Computed values

## rhombohedral LaAlO3 (R-3c), substitutional Sr impurity at the La site next to a substitutional F impurity at the O site (Sr_La–F_O), in its lowest form at each charge
hybrid DFT (HSE06) results
remark: rough, as the host's stress is far from linear; the supercell may bias an open shell's anisotropy; depends on the cell's size; it may have changed its form; not checked against measurements
thermodynamic transition level (+1/0) relative to the valence band maximum, uniaxial stress along [100] giving +1% strain, energetically preferred orientation: 0.206 eV